zinc-blende SiGe, substitutional N on the Si site, an ordered alloy, charge 0, spin 1/2, about Td symmetry, nucleus: Si with 4 Ge at 2.40 to 2.42 Å, 6.2 Å from the atom with the most spin, mean of 12 alike
functional: DD-PBE0 on HSE06 geometries
net spin on the atom (in its Voronoi cell): 0.008 electrons

CHCHCHCHC* → CHCHCH* + CHC* on Si-terminated PtSi(011) (lattice parameters b < a < c)
functional: rev-vdW-DF2
remark: this method missed its lab check; the surface itself rearranges
activation barrier from the adsorbed reactant: 1.64 eV

bare Ru(0001), surface Ru atom (bonded to 9 Ru, and to Ru of the adsorbate; level with the adsorbate-free surface's top heavy atom; one of 2 alike) beside reacted (benzene)(1,3-cyclohexadiene)ruthenium (split into C12H13Ru (on Ru) and H (on Ru)), coverage 0.99 per nm²
functional: r²SCAN+rVV10
remark: other products may be lower
shortest bond length Ru-Ru: 2.57 Å
longest bond length Ru-Ru: 2.75 Å
bond length Ru-Ru (to the adsorbate): 2.92 Å

W(C6H6)(CO)3(s), molecular solid, space group: P21/m, formula units per primitive cell: 2
functional: rev-vdW-DF2
mean W-C bond length: 2.243 Å
shortest intermolecular O-H contact: 2.46 Å
shortest intermolecular C-H contact: 2.75 Å
shortest intermolecular O-C contact: 3.08 Å
shortest intermolecular W-C contact: 4.40 Å

Y-doped wurtzite AlN with Y on 16.7% of cation sites, (0001) layer biaxially strained by -3%, one quasi-random Al40Y8N48 structure, one polar domain
functional: DFT (r2SCAN)
remark: the same calculation in r2SCAN+rVV10 missed its lab check
piezoelectric constant d33,f of a clamped film (along its normal): 3.16 pm/V

c-boron nitride, Mg interstitial, chemical potentials referenced to the elemental phases
functional: hybrid DFT (HSE06)
remark: a lower state may be missing; not checked against measurements
formation energy with Fermi level in mid gap: 13.45 eV
most stable charge with Fermi level in mid gap: 2 e
formation energy with Fermi level at valence band top (charge +2): 7.66 eV
formation energy with Fermi level at valence band top (charge +1): 11.24 eV
formation energy with Fermi level at valence band top (charge 0): 15.49 eV

W segregated to the coincidence interface between Mo(110) and N-terminated wurtzite AlN(000-1), 0.84 nm² of interface per solute atom, surface cell ratio 6:5, relative rotation 19.5°, residual AlN strain 1.4% / -0.6%
functional: DFT (r2SCAN)
remark: not checked against measurements; an idealized interface, with no sites tried inside the AlN; includes a transfer of charge that parted faces wouldn't have
free-surface segregation energy from a substitutional site in bulk Mo (negative if bound) (solute on the AlN fracture surface): -1.78 eV

CH3* -> CH2* + H* on δ-Ni2Si(100) with Ni termination, in the b < a < c setting
functional: optB88-vdW//rev-vdW-DF2
remark: not checked against measurements
reaction energy (each species adsorbed separately): 0.49 eV

gas-phase reaction Hf(tBu)4 → HfH(tBu)3 + Me2C=CH2
functional: transition-state theory on ωB97M-V//PBE0-D3(BJ)
remark: not checked against measurements
log10 of the high-pressure rate constant in s⁻¹ (200 °C): -3.9
log10 of the high-pressure rate constant in s⁻¹ (300 °C): -0.9
log10 of the high-pressure rate constant in s⁻¹ (400 °C): 1.3

gas-phase dissociative electron attachment e⁻ + AuMe2(PMe3) → AuMe(PMe3) + CH3⁻
functional: ωB97M-V//ωB97X-D3(BJ)
remark: not checked against measurements
thermochemical threshold energy at 0 K: 0.16 eV

CuAu-ordered GaAlAs2 (P-4m2), Be on Al's site, an ordered alloy, with the pure elements as reservoirs
functional: hybrid DFT (HSE06)
remark: not checked against measurements
formation energy with Fermi level in mid gap: 0.72 eV
most stable charge with Fermi level in mid gap: -1 e
formation energy with Fermi level at valence band top (charge -1): 1.65 eV

shorted SrMoO3(001)/PbTiO3(001)/SrMoO3(001) MFM stack (tetragonal P4mm ferroelectric, SrO electrode termination), 17 cation planes thick, ending in TiO2, cubic perovskite SrMoO3 strained to fit the film, abrupt single-domain model, planes counted from the interface that the polarization points away from
functional: r²SCAN+rVV10
remark: not checked against measurements
mean cation Bader charge in cation plane 1: 2.30 e
mean cation Bader charge in cation plane 2: 1.43 e
mean cation Bader charge in cation plane 3: 2.31 e
mean cation Bader charge in cation plane 4: 1.43 e
mean cation Bader charge in cation plane 5: 2.31 e
mean cation Bader charge in cation plane 6: 1.43 e